Task: estimate the r2SCAN+rVV10 result for the band of the rock of CH3 bonded to Si (mixed with the antisymmetric Si-C stretch of CH3 bonded to Si; the 2nd highest in wavenumber of 3 such; 2 modes per cell) at the reacting site after the step Si-H* + SiMe3Cl → Si-SiMe3* + HCl on Si(100)-(2×1):H with one H bonded to each Si of every dimer (1.2 nm² cell) (remark: the product may have lower forms).
Answer: intensity-weighted harmonic frequency ΣI_iω_i/ΣI_i 743 cm⁻¹

Q: What does RPBE at r2SCAN's lattice give for the hydrogen–nitrogen complex (Hᵢ–N_Se) in zinc-blende ZnSe (charge 0, C3v symmetry, local vibrational mode: the highest of 4, mainly a stretch of N-H)?
A: The ω_harm (64-site cell, 1 k-point) is 3320 cm⁻¹.

Q: What does HSE06 at r2SCAN's lattice give for the carbon–carbon complex (C_Al–C_Al) in corundum (aluminum oxide) (charge +2, Ci symmetry, local vibrational mode: the 2nd highest of 6, shared by the defect's C and C) (remark: its lab check passed, but had no case like this)?
A: The harm. freq. is 1531 cm⁻¹.

Q: What does PBEsol give for the band of the antisymmetric Mo-O stretch of O bonded to Mo (one mode per cell) at the reacting site after the step Si-H* + MoO2Cl2 → Si-MoO2Cl* + HCl on Si₀.₅Ge₀.₅(100)-(2×1):H (one H bonded to each dimer atom) (1.2 nm² cell) (remark: one random arrangement of the alloy; the product may have lower forms)?
A: The harm. freq. is 963 cm⁻¹.

Task: estimate the r2SCAN result for the carbon–carbon complex (C_Si–C_N) in β-silicon nitride (charge +2, C1 but nearly Cs symmetry, local vibrational mode: the highest of 3, shared by the defect's C and C).
Answer: harm. freq. 1341 cm⁻¹ and harmonic frequency with both ¹²C atoms of the defect replaced by ¹³C 1299 cm⁻¹

Q: What does r2SCAN give for a hydrogen interstitial in 2H-molybdenum disulphide (P6₃/mmc) (2H polytype, at the measured lattice, charge +1, C3v symmetry, local vibrational mode: the highest of 2, mainly a stretch of S-H)?
A: The harm. freq. is 2457 cm⁻¹, the harmonic frequency with the defect's H replaced by D is 1765 cm⁻¹ and the harmonic vibrational wavenumber after ³²S → ³⁴S substitution of one S atom 1.36 Å from the H of the defect is 2455 cm⁻¹.

Task: estimate the r2SCAN result for the hydrogen–carbon complex (Hᵢ–C_O) in baddeleyite (zirconium dioxide) (charge +1, at a 3-fold site of O, C1 symmetry, local vibrational mode: the 2nd highest of 3, a bend or wag of H across its bond to C).
Answer: harm. freq. 1373 cm⁻¹, harmonic frequency with the defect's H replaced by D 1024 cm⁻¹, harmonic frequency with ¹³C substituted for ¹²C at the defect C atom 1370 cm⁻¹ and harmonic vibrational frequency with ¹⁸O substituted for ¹⁶O at an O site 1.50 Å from the defect C atom 1370 cm⁻¹

Q: What does r2SCAN+rVV10 give for a gain peak (mostly the O-H stretch of weakly hydrogen-bonded OH bonded to Si) in the infrared difference spectrum (after less before, reacting groups only, field normal to the surface, 20 cm-1 line width) of the step O-H* + O-MoCl4* → (O)2MoCl3* + HCl (earlier: MoCl5 binds at O-H and loses Cl as HCl) on a-SiO₂ with 4.1 surface OH sites per nm² (1.5 nm² cell) (remark: such values missed their lab check in r2SCAN+rVV10; one small patch, and a learned potential made the glass; the product may have lower forms)?
A: The harm. freq. is 3697 cm⁻¹.

Q: What does PBEsol give for the band of the symmetric Si-C stretch of CH3 bonded to Si (one mode per cell) at the reacting site after the step O-H* + SiMe3(NMe2) → O-SiMe3* + HNMe2 on Ge(100)-(2×1), with one OH and one H on each dimer, and every OH on the same side of the row (1.3 nm² cell) (remark: the product may have lower forms)?
A: The harm. freq. is 619 cm⁻¹.

Q: What does ωB97X-D3(BJ) give for gaseous HfF2Cl⁻ (singlet, anion of: chlorodifluorohafnium)?
A: The mode 1 harmonic frequency (6 modes sorted low to high) is 65 cm⁻¹, the mode 2 harmonic frequency (6 modes sorted low to high) is 87 cm⁻¹, the mode 3 harmonic frequency (6 modes sorted low to high) is 113 cm⁻¹, the mode 4 harmonic frequency (6 modes sorted low to high) is 316 cm⁻¹, the mode 5 harmonic frequency (6 modes sorted low to high) is 576 cm⁻¹ and the mode 6 harmonic frequency (6 modes sorted low to high) is 584 cm⁻¹.

Q: What does ωB97X-D3(BJ) give for gaseous Cu(NH2)⁺ (doublet, cation of: amidocopper)?
A: The mode 1 harmonic frequency (6 modes sorted low to high) is 467 cm⁻¹, the mode 2 harmonic frequency (6 modes sorted low to high) is 617 cm⁻¹, the mode 3 harmonic frequency (6 modes sorted low to high) is 645 cm⁻¹, the mode 4 harmonic frequency (6 modes sorted low to high) is 1557 cm⁻¹, the mode 5 harmonic frequency (6 modes sorted low to high) is 3474 cm⁻¹ and the mode 6 harmonic frequency (6 modes sorted low to high) is 3561 cm⁻¹.

Q: What does PBEsol give for the band of the antisymmetric C-H stretch of CH3 bonded to C (2 modes per cell) at the reacting site after the step EtSH → SEt* + H* (EtSH dissociates at a bond to H) on uncovered (110) face of molybdenum (1.1 nm² cell) (remark: such values missed their lab check in r2SCAN+rVV10; the product may have lower forms)?
A: The intensity-weighted harmonic frequency ΣI_iω_i/ΣI_i is 3029 cm⁻¹.

Task: estimate the r2SCAN+rVV10 result for the band of the O-H stretch of weakly hydrogen-bonded OH bonded to three Mg (3 modes per cell) at the reacting site after the step O-H* + SiMe3(NMe2) → O-SiMe3* + HNMe2 on hydroxylated MgO(111), with 13.1 bridging OH per nm² (0.9 nm² cell) (remark: such values missed their lab check in r2SCAN+rVV10; the product may have lower forms).
Answer: intensity-weighted harmonic frequency ΣI_iω_i/ΣI_i 3940 cm⁻¹ and harmonic wavenumber ν̃ of the deuterated analogue (D instead of H) 2867 cm⁻¹

Task: estimate the r2SCAN result for C on Si's site next to Ti on Si's site in 4H-SiC (P63mc) (4H polytype, charge 0, C1 symmetry, local vibrational mode: the 5th highest of 5 found about its light atoms, mostly of atoms other than the defect's C, in a phonon gap) (remark: its lab check passed, but had no case like this; the defect has a further local mode, which wasn't calculated).
Answer: harm. freq. 672 cm⁻¹, harmonic frequency with ¹³C substituted for ¹²C at the defect C atom 669 cm⁻¹ and harmonic wavenumber for ¹²C → ¹³C substitution at a site 1.70 Å from the C atom of the defect 658 cm⁻¹

Q: What does ωB97X-D3(BJ) give for gaseous TaOBr2⁻ (singlet, anion of: dibromooxotantalum)?
A: The mode 1 harmonic frequency (6 modes sorted low to high) is 56 cm⁻¹, the mode 2 harmonic frequency (6 modes sorted low to high) is 83 cm⁻¹, the mode 3 harmonic frequency (6 modes sorted low to high) is 180 cm⁻¹, the mode 4 harmonic frequency (6 modes sorted low to high) is 205 cm⁻¹, the mode 5 harmonic frequency (6 modes sorted low to high) is 274 cm⁻¹ and the mode 6 harmonic frequency (6 modes sorted low to high) is 987 cm⁻¹.

Q: What does ωB97X-D3(BJ) give for gaseous AsClBr⁺ (singlet, cation of: bromochloroarsenic)?
A: The mode 1 harmonic frequency (3 modes sorted low to high) is 163 cm⁻¹, the mode 2 harmonic frequency (3 modes sorted low to high) is 379 cm⁻¹ and the mode 3 harmonic frequency (3 modes sorted low to high) is 508 cm⁻¹.

Task: estimate the PBEsol result for the band of the N-H stretch of NH bonded to Al and N (one mode per cell) at the reacting site after the step N2H4(g) → N2H3* + H* (at two bonded surface atoms (bare Al and bare N)) on clean AlN(10-10) (1.2 nm² cell) (remark: the product may have lower forms).
Answer: harm. freq. 3411 cm⁻¹

Task: estimate the r2SCAN+rVV10 result for a gain peak (mostly the umbrella of CH3 bonded to Si) in the infrared difference spectrum (after less before, reacting groups only, field normal to the surface, 20 cm-1 line width) of the step O-H* + SiMe3Cl → O-SiMe3* + HCl on hydroxylated monoclinic HfO2(-111), with 2.3 terminal OH and 2.3 bridging OH per nm² (1.3 nm² cell) (remark: such values missed their lab check in r2SCAN+rVV10; the product may have lower forms).
Answer: harm. freq. 1268 cm⁻¹

Task: estimate the ωB97X-D3(BJ) result for gaseous B(OH)⁺ (doublet, cation of: hydroxoboron).
Answer: mode 1 harmonic frequency (4 modes sorted low to high) 216 cm⁻¹, mode 2 harmonic frequency (4 modes sorted low to high) 237 cm⁻¹, mode 3 harmonic frequency (4 modes sorted low to high) 1858 cm⁻¹ and mode 4 harmonic frequency (4 modes sorted low to high) 3779 cm⁻¹

Task: estimate the ωB97X-D3(BJ) result for gaseous BrF2⁺ (singlet, cation of: bromine difluoride).
Answer: mode 1 harmonic frequency (3 modes sorted low to high) 290 cm⁻¹, mode 2 harmonic frequency (3 modes sorted low to high) 791 cm⁻¹ and mode 3 harmonic frequency (3 modes sorted low to high) 801 cm⁻¹

Q: What does r2SCAN+rVV10 give for the band of the O-H stretch of OH bonded to three Zn (one mode per cell) at the reacting site after the step O-H* + MoO2Cl2 → O-MoO2Cl* + HCl on ZnO(0001) (wurtzite, hydroxylated, bridging OH 5.6/nm²) (1.1 nm² cell) (remark: such values missed their lab check in r2SCAN+rVV10; the slab has an unscreened polarization field; the product may have lower forms)?
A: The harm. freq. is 3787 cm⁻¹, the anharmonic frequency (Morse estimate) is 3595 cm⁻¹ and the harmonic wavenumber ν̃ of the deuterated analogue (D instead of H) is 2758 cm⁻¹.

Q: What does HSE06 at r2SCAN's lattice give for Si on In's site in bixbyite In2O3 (Ia-3) (charge +1, S6 symmetry, local vibrational mode: the highest of 3 found about its light atoms, mostly of atoms other than the defect's Si) (remark: its lab check passed, but had no case like this; further local modes may be missing)?
A: The harm. freq. is 667 cm⁻¹.

Q: What does PBEsol give for the band of the antisymmetric stretch of H bonded to two Ga (mixed with the symmetric stretch of H bonded to two Ga; one mode per cell) at the reacting site after the step H2O(g) → OH* + H* (at an adatom and the nearest rest atom (bare Ga and bare Ga)) on clean GaN(0001)-2×2 with Ga adatoms (1.0 nm² cell) (remark: the product may have lower forms)?
A: The harm. freq. is 1344 cm⁻¹.

Q: What does PBEsol give for the band of the bend of CH bonded to two C and Ru (the 6th highest in wavenumber of 7 such; 2 modes per cell) at the reacting site after the step aniline → NHPh* + H* (aniline dissociates at a bond to H) on uncovered (0001) face of ruthenium (1.0 nm² cell) (remark: such values missed their lab check in r2SCAN+rVV10; the product may have lower forms)?
A: The intensity-weighted harmonic frequency ΣI_iω_i/ΣI_i is 839 cm⁻¹.